Computed values

Crystal, Symmetry, System, Theory, Remark, Result
c-diindium trioxide, -, "F(i)–Ge(In) complex, charge +1, spin 1/2, on the In site with 6 O at a mean 2.18 Å, about C1 symmetry, nucleus: In with 6 O at 2.10 to 2.37 Å, 2.37 Å from the atom with the most spin", r2SCAN on HSE06 geometries, "a lower, rearranged state exists", NQCC of ¹¹⁵In -185 MHz; integrated spin magnetization in the atom's Voronoi volume -0.003 electrons
InGaZnO4 (indium gallium zinc oxide), P2/m, "Re(Ga) center, Ga and Zn ordered in rows, charge +3, spin 1/2, about Cs symmetry, nucleus: In with 6 O at 2.14 to 2.38 Å, 3.74 Å from the atom with the most spin", HSE, -, NQCC of ¹¹⁵In 238 MHz; EFG asymmetry parameter η 0.45; integrated spin magnetization in the atom's Voronoi volume 0.005 electrons; s contribution to the site's PAW-sphere spin magnetisation 0.001 electrons; atomic p spin population ρ_p (PAW sphere) 0.002 electrons; d-orbital spin population in the atom's PAW sphere 0.002 electrons